DFT results

HfTi5Ga6 [Immm] / DFT (r2SCAN) / lattice constant a 3.995 Å / lattice constant b 7.952 Å / lattice constant c 12.01 Å / density 7.278 g/cm³ / mean distance to the nearest neighbour 2.779 Å / shortest distance between two atoms 2.758 Å
CoPd2Al3 (101) surface [P4/mmm], film thickness 11.1 Å / TM / magnetic moment 0.05 μB per atom
Bi4Se3SCl4 [Pm] / PET-OMat-S+D3(BJ) (machine-learned potential) / formation energy -0.81 eV per atom
Cu6ZnO8 [Fm-3m], Mn substituting for Zn, 1 in 4 / DFT (r2SCAN) / spin polarisation near the Fermi level 0.16 % / largest spin moment on one atom 3.869 μB
cubic zirconium(IV) nitride, Mn incorporated on the Zr sublattice, substitution level 1/12 / DFT (PBEsol) / substitution energy 5.27 eV
Ti6C2O (001) surface [P42/mnm], film thickness 9.2 Å / rMS-RPBEl / work function 2.97 eV
In3GaP2Sb2 [R3m], Si incorporated on the Ga sublattice, substitution level 1/4 / DFT (r2SCAN) / density of states within about 0.4 eV of the Fermi level 0.145 states/eV per atom
CaMg2Rh [Pnma], neutral Rh vacancy, 32-atom cell, from the pure elements / DFT (PBEsol) / formation energy 1.50 eV